Computed values

According to r2SCAN, the recoil ejection of AlCl2 from the surface of α-Al2O3(0001) originally bare, then O → 2 Cl substitution at 5.1 per nm² (AlCl2 recoiling as a unit along the outward normal, bound to the surface by 2 Al–Cl bonds, its Al initially 1.59 Å below the uppermost atom, 1.37 nm² supercell at 0 K) has a mean length of its Al-Cl bonds to the surface (before the kick) of 2.23 Å, a mean Al-Cl bond length within the group (before the kick) of 2.08 Å, a total Bader charge of the group (before the kick) of 0.80 e, a Bader charge of the kicked Al (before the kick) of 2.38 e and a mean Bader charge of the Cl bonded to it (before the kick) of -0.82 e.